DFT results

crystal	symmetry	case	method	remark	RPBE energy of H2 fragments coadsorbed on neighboring sites [eV]
CuAsTe(011) slab	Pnma, orthorhombic	-	RPBE	on (011), next to As and Te	0.63
W6Fe7	R-3m	(0001) surface	RPBE	on the W side of (0001), next to Fe and W	-1.31
Ni4AuAl3	P4/mmm	(112) surface	RPBE	on (112), next to Al and Ni	-0.68
Sc5Rh4Si10(110) slab	P4/mbm, tetragonal	-	RPBE	on (110), next to Sc and Si	-0.46
VMo4Si3	I4/mcm	(110) surface	RPBE	on (110), nearest to Mo and Si	-0.65
Ca3InO(100) slab	Pm-3m, cubic	-	RPBE	on the Ca2O side of (100), nearest to Ca and In	-0.40
Mg8Zr(110) slab	I4/mmm, tetragonal	-	RPBE	on (110), next to Mg	0.06
MnIr5(001) slab	P2/m, monoclinic	-	RPBE	on (001), next to Ir	-0.43
Cu2Ge3O8	C2/m	(100) surface	RPBE	on (100), next to Cu and O	0.22
TmMg7(001) slab	Cmcm, orthorhombic	-	RPBE	on (001), next to Mg and Tm	-0.94
Pt4Ag(0001) slab	R-3m, rhombohedral	-	RPBE	on the Pt side of (0001), next to Pt	-0.57
B2 nickel monoaluminide(110) slab	Pm-3m, cubic	-	RPBE	on (110), next to Al and Ni	-0.18
Ruddlesden-Popper Sr3Mo2O7(001) slab	-	-	RPBE	on (001), next to O and Sr	0.07